Experimentally, Nb2O5 (phase not stated) has an electron affinity of 4.25 eV. At the PBE level, the (110) surface plane of R-Nb₂O₅ (film thickness 3.7 Å) shows an electron affinity of 4.13 eV.
According to LDA, the (001) surface plane of pseudobrookite MgTi₂O₅ (film thickness 5.1 Å) has an electron affinity of 3.72 eV.
At the PBEsol level, the (010) surface plane of Ga₃AlPAs₃ (Cm, #8) (film thickness 7.9 Å) shows an electron affinity of 4.17 eV.
According to optB86b-vdW, a 2D sheet of Al₈Te₄Se₃S (remark: doubtful) has an electron affinity of 3.83 eV.